Crystal & Space group & Functional & V/N [Å³/atom] \\
\hline
YTiCu2Pd4 & Pmm2 & HSE & 15.7 \\
Al$_3$Ga$_3$S$_6$Te$_2$Se & No. 8 & HSE & 24.5 \\